Zr3MoN6 (Cmc2_1, orthorhombic) by DFT (r2SCAN) -> lattice thermal conductivity along a at 300 K by the Boltzmann equation in r2SCAN 7.49 W/(m K), lattice thermal conductivity along b at 300 K by the Boltzmann equation in r2SCAN 5.02 W/(m K), lattice thermal conductivity along c at 300 K by the Boltzmann equation in r2SCAN 7.84 W/(m K), free path beyond which half of the heat is carried at 300 K by the Boltzmann equation in r2SCAN 42.5 nm, mean lattice thermal conductivity with one isotope of each element at 300 K by the Boltzmann equation in r2SCAN 6.86 W/(m K), share of the heat-carrying phonons' scattering that is by four-phonon collisions at 300 K by the Boltzmann equation in r2SCAN 3.0 %
α-Al2O3 by DFT (r2SCAN) -> lattice thermal conductivity in its best direction at 300 K by the Boltzmann equation in r2SCAN 38.24 W/(m K)
Cd3Te2S (Cc) by HSE06+D3 -> energy of formation -0.55 eV/atom
Sc2SnTe4 (Pnma, orthorhombic) by DFT (r2SCAN) -> energy of formation -1.07 eV/atom
Y3NiSn3 (C2/m, monoclinic) by DFT (r2SCAN) -> volume 24.5 Å³/atom
Mg7SiN6 (Ibam, orthorhombic) by Boltzmann equation in r2SCAN -> share of the lattice thermal conductivity that is tunnelling between modes at 300 K by the Boltzmann equation in r2SCAN 10.53 %, ratio of the best direction's lattice thermal conductivity to the worst's at 300 K by the Boltzmann equation in r2SCAN 1.24, lattice thermal conductivity in its worst direction at 300 K by the Boltzmann equation in r2SCAN 7.31 W/(m K), mean width of the phonons, as a share of their frequency, at 300 K by the Boltzmann equation in r2SCAN 1.90 %, mean lattice thermal conductivity at 300 K by the Boltzmann equation in r2SCAN 8.45 W/(m K), mean lattice thermal conductivity in r2SCAN at 300 K in grains of 20 nm 3.58 W/(m K)
baddeleyite-type NbON (P21/c), (100) surface by DFT (r2SCAN) -> surface energy 1.31 J/m2
AlTi2O5 (Cmcm) by r2SCAN+U -> bulk modulus 201 GPa